Simulation summary

ordered In0.5Al0.5P [#115], Mo_In defect by DFT (r2SCAN) → Mo–P nearest-neighbour bond length for charge +1 2.40 Å, off-center distance of the Mo dopant, charge state +1 0.02 Å